According to evGW0@r2SCAN, Mg2AgInS4 (space group Fmm2) has a median energy of the optical transitions of 7.859 eV.

According to ωB97X, Mg4SeO3 (space group Pm-3m) has a median energy of the optical transitions of 15.16 eV.

According to M06-SX, ordered SnSe0.25S0.75 (space group Cm) has a median energy of the optical transitions of 3.289 eV.

According to r²SCAN, AsRhS (space group P2_13) has a median energy of the optical transitions of 3.409 eV.

According to r²SCAN, Lu4O4Te3 (space group C2/m) (remark: doubtful: the k-mesh, or the interpolation on it, may be too coarse) has a median energy of the optical transitions of 1.371 eV.

According to HSE, ZrMo2O8 (space group C2/c) has a median energy of the optical transitions of 8.223 eV.

According to r²SCAN, NaSSbSe (space group P2/m) has a median energy of the optical transitions of 3.676 eV.

According to r²SCAN, GeIn2N4Zn (space group Fmm2) has a median energy of the optical transitions of 6.153 eV.

At the r²SCAN level, Li2S4SiZn (space group C2) shows a median energy of the optical transitions of 7.455 eV.

At the r²SCAN level, Na4Li4HfSnO8 (space group P-1) shows a median energy of the optical transitions of 9.228 eV and an energy of mixing from Na2Li2HfO4 and Na2Li2SnO4 in the C2/m structure of 7.814 meV/atom.

According to GGA-PBEsol, beta-beryllia has a median energy of the optical transitions of 13.66 eV.

At the r²SCAN level, Ge3HfO8 (space group P2) shows a median energy of the optical transitions of 10.64 eV and an energy of mixing from GeO2 and HfO2 in the Pbcn structure of 40.42 meV/atom.